SrVTeO₆ (P312) was studied in r2SCAN meta-GGA, where its cell volume per atom equals 13.7 A^3/atom.